With harmonic transition-state theory on r²SCAN+rVV10//rev-vdW-DF2, we obtain for H$_2$O$_2$* → 2 OH* on CH$_2$CHCH$_2$-precovered Rh(111) (3.0 CH$_2$CHCH$_2$/nm²) (supercell area of 1.01 nm²) (remark: the same calculation in rev-vdW-DF2 missed its lab check on clean surfaces' barriers; the slab's lower magnetic state isn't used) a base-10 logarithm of the forward reaction rate constant in s⁻¹ at 200 °C of 12.5, a base-10 logarithm of the forward reaction rate constant in s⁻¹ at 300 °C of 12.7, a base-10 logarithm of the forward reaction rate constant in s⁻¹ at 400 °C of 12.8 and a base-10 logarithm of the per-site reverse rate constant in s⁻¹ at 300 °C and unit coverages of -13.6.
Calculations on the reaction NH3* → NH2* + H* on Ru(10-15) precovered with 1.8 (Cp) per nm² (1.69 nm² cell) with harmonic transition-state theory on r²SCAN+rVV10//rev-vdW-DF2 (remark: the same calculation in rev-vdW-DF2 missed its lab check on clean surfaces' barriers) yield a base-10 logarithm of the forward reaction rate constant in s⁻¹ at 200 °C of 5.6, a base-10 logarithm of the forward reaction rate constant in s⁻¹ at 300 °C of 6.8, a base-10 logarithm of the forward reaction rate constant in s⁻¹ at 400 °C of 7.7 and a base-10 logarithm of the per-site reverse rate constant in s⁻¹ at 300 °C and unit coverages of -0.8.